First-principles data

* GeSb2Se4, sheet: DFT (LDA) (remark: doubtful) E_vac − E_F 5.10 eV
* CdGeS2 (space group I4/mcm): DFT (PBEsol) volumetric mass density 4.141 g/cm3, mean distance to the closest neighbouring atom 2.431 angstrom, lattice constant a 8.305 angstrom, c lattice constant 5.795 angstrom, average Ge-site bond length (4 nearest neighbors) 2.275 angstrom
* Al10CoW (space group R-3): EAM (force field) Hill-averaged shear modulus G_H 30.10 GPa, Hill-averaged Young's modulus 81.18 GPa, single-crystal elastic constant C11 147.3 GPa, single-crystal elastic constant C12 79.40 GPa, single-crystal elastic constant C13 58.52 GPa, single-crystal elastic constant C33 124.8 GPa
* PTaC2 (space group P3m1): DFT (LDA) (remark: doubtful: it includes the strain energy of another functional's geometry) formation energy from the elements 0.45 eV per atom
* SnInCdAu2 (space group P-6m2): MACE-MPA-0 (machine-learned potential) cell volume per atom 24.2 Å3/atom
* Ag3Cu3Sn2 (space group Pm), -1.5% uniaxial strain along [010]: DFT (LDA) lattice constant a 5.001 angstrom, b 4.400 angstrom, c lattice constant 5.648 angstrom, volumetric mass density 10.05 g/cm3, mean distance to the closest neighbouring atom 2.698 angstrom, minimum distance from Sn to its nearest neighbors 2.696 angstrom
* Sn2GeSiO8 (space group Cmm2), -1.2% biaxial strain in the (010) plane: HSE06@PBE computed smallest valence-to-conduction band gap at the same k-point 3.584 eV
* A15 Ta3Si (space group Pm-3n): DFT (PBEsol) cell volume per atom 16.3 Å3/atom
* Al5Sb4Bi (space group I-4m2): DFT (PBE) formation energy from the elements -0.12 eV per atom
* TiZrN2Cl2 (space group Pmm2): r2SCAN+rVV10 cell volume per atom 18.1 Å3/atom
* NaLiTe (space group P4/nmm): DFT (PBE) single-crystal elastic constant C33 39.92 GPa, single-crystal elastic constant C44 14.33 GPa, Poisson's ratio (Voigt–Reuss–Hill average) 0.248, isotropic aggregate V_P 3.523 km/s, speed of sound (shear waves, polycrystal) 2.039 km/s, Debye temperature Θ_D from the average sound velocity 229.4 K
* AuInO (space group P-42m): DFT (PBEsol) cell volume per atom 19.6 Å3/atom